Calculated properties

CdI2-type TiTe₂, Cl_Te defect, 1 out of 18 by rev-vdW-DF2 → substitution energy -1.18 eV
HfGa₇ (Fm3̄m), Si_Ga defect (next to 12 Ga), 1 out of 28 by SG4 (remark: doubtful: it includes the strain energy of another functional's geometry) → substitution energy 0.55 eV
CaAgRhH₆ (F4̄3m), Mn_Rh defect, 1 out of 4 by GGA-PBEsol → substitution energy 2.24 eV
Cr₂₃C₆ (Fm3̄m), Lu_Cr defect (3-fold site), 1 out of 23 by optB88-vdW (remark: doubtful: it includes the strain energy of another functional's geometry) → substitution energy 2.07 eV
BeHg₃S₄ (P1), In_Hg defect (site 3 of 3), 1 out of 12 by rVV10 (remark: doubtful: it includes the strain energy of another functional's geometry) → substitution energy -0.88 eV
Ba2LaNbO6 (C2/m), Ga substituting for Nb, 1 in 4 by WC (remark: doubtful: it includes the strain energy of another functional's geometry) → substitution energy 7.91 eV
Ba₂AgZn₄Al₃ (P4̄m2), Pb_Ag defect, 1 out of 4 by LDA (remark: doubtful: it includes the strain energy of another functional's geometry) → substitution energy -0.23 eV
PtIn2 (Fm-3m), Ru substituting for Pt, 1 in 8 by MS0 (remark: doubtful) → substitution energy 1.97 eV
BaLa2O4 (Fd-3m), Rb substituting for Ba, 1 in 4 by vdW-DF-cx (remark: doubtful: it includes the strain energy of another functional's geometry) → substitution energy 4.38 eV
TaTe₂, vanadium-on-tantalum substitution in a sheet, 1 out of 12 by HSE06 (remark: doubtful: the cells may be in different spin or electronic states, so their differences needn't come from the stated change) → substitution energy -1.31 eV
KN2O2SF5 (P21/m), P substituting for S, 1 in 4 by rVV10 → substitution energy -4.53 eV
rutile-type RuO₂, S_O defect, 1 out of 16 by GGA-PBEsol → substitution energy 2.40 eV
Pt4AgTe8 (I-4m2), Cl substituting for Te (4-fold site), 1 in 16 by MACE-MPA-0 (machine-learned potential) → substitution energy 0.25 eV
Sc₅TeSe₅ (P1̄), Cl_Se defect (site 3 of 3), 1 out of 15 by HSE06 → substitution energy 0.74 eV
BaTi₂HfO₆ (Pmn2₁), Y_Ba defect, 1 out of 4 by GGA-PBEsol → substitution energy -0.58 eV
α-Sn (Fd3̄m), Rh_Sn defect, 1 out of 32 by vdW-DF-cx → substitution energy 1.22 eV
Pd₆SiSb₂ (P31m), Pb_Sb defect, 1 out of 12 by r2SCAN+rVV10 → substitution energy 0.18 eV
Rb₂MgCdF₆ (Fm3̄m), Zn_Cd defect, 1 out of 4 by HSE06 → substitution energy -0.37 eV
PdIn (Pm3̄m), Al_Pd defect, 1 out of 16 by r2SCAN+SOC (remark: doubtful) → substitution energy 1.89 eV
Hf₂ZrTiSe₈ (P2/m), Y_Hf defect, 1 out of 6 by HSE06+D3(BJ) (remark: doubtful: it includes the strain energy of another functional's geometry) → substitution energy -0.06 eV
W3P (C2), S substituting for P, 1 in 8 by HSE06 → substitution energy 1.65 eV
m-LaNbO₄, P_O defect (site 2 of 2), 1 out of 16 by LDA (remark: doubtful: it includes the strain energy of another functional's geometry) → substitution energy 7.28 eV
MgHg2STe2 (Cm), P substituting for Te (next to 3 Hg and 1 Mg), 1 in 12 by LDA (remark: doubtful: it includes the strain energy of another functional's geometry) → substitution energy 1.19 eV
Ge₂SnF₈ (C2/m), H_F defect (site 3 of 3), 1 out of 24 by LDA (remark: doubtful: it includes the strain energy of another functional's geometry) → substitution energy 3.34 eV
MgW₂O₆ (Pmn2₁), Li_Mg defect, 1 out of 4 by r2SCAN+SOC (remark: doubtful: it includes the strain energy of another functional's geometry) → substitution energy -0.16 eV
SrMg₂Pd (Cmcm), Ba_Sr defect, 1 out of 8 by PET-OMat-S (machine-learned potential) → substitution energy 0.15 eV
Ca2TeF2 (I4/mmm), Na substituting for Ca, 1 in 10 by rMS-RPBEl (remark: doubtful: it includes the strain energy of another functional's geometry) → substitution energy 2.05 eV
Ni₂AuIn (P4/mmm), Cu_Au defect, 1 out of 8 by r²SCAN → substitution energy 0.27 eV
Sr₂Ni₉Ga (Cmmm), Sn_Ga defect, 1 out of 4 by GGA-PBEsol → substitution energy 0.28 eV
Ba₅CrN₅ (C2/m), Si_N defect (site 1 of 3), 1 out of 20 by LDA (remark: doubtful: it includes the strain energy of another functional's geometry) → substitution energy 2.81 eV
N₅S₅Cl (C2/c), Se_Cl defect, 1 out of 4 by r2SCAN+D4 (remark: doubtful: it includes the strain energy of another functional's geometry) → substitution energy 2.49 eV
TaMo3 (P4/nmm), Ti substituting for Ta, 1 in 8 by r2SCAN+SOC → substitution energy -0.06 eV